{"compound": "tin platinum selenide (Sn2PtSe6)", "space_group": "R-3", "method": "PET-OMat-S (machine-learned potential)", "remark": "doubtful: it includes the strain energy of another functional's geometry", "PtSe2–SnSe2 mixing energy (P-3m1 endmembers as reference) [meV/atom]": -31.20}